Calculated properties

formula, space group, case, theory, result, measured
Ga3Al3P2As4, No. 156, -, PBEsol, a-axis length 3.947 Å; c 19.51 Å, -
Al2PbGeI2, P3m1, -, PBE+D3(BJ), a-axis length 4.029 Å; c 11.88 Å; mass density 5.841 g cm⁻³; average nearest-neighbor distance ⟨d_NN⟩ 2.829 Å; mean interlayer d-spacing 11.88 Å, -
GeSi2N4, P21/m, "Bi substituting for Si (site 2 of 2), 1 in 8", PBEsol, a-axis length 7.945 Å; b 3.042 Å; c 7.888 Å; average distance from the dopant site to its 4 nearest neighbors 2.108 Å; change in cell volume per atom 5.391 %, -
KCu4Se3, No. 123, -, r²SCAN, a-axis length 3.975 Å; c 9.847 Å, "a = 4.019, c = 9.72 Å"